Simulation summary

According to DFT-r2SCAN, Co₄Pd₃Pt₂ (C2/m) has a cell volume per atom of 13.4 Å³/atom.
According to PBEsol+SOC, ErSH (P-6m2) has a DOS within ~0.2 eV of EF of 1.992 states/eV per atom, a maximum atom-resolved spin moment of 2.620 μ_B and a maximum absolute local orbital moment of 3.353 μ_B.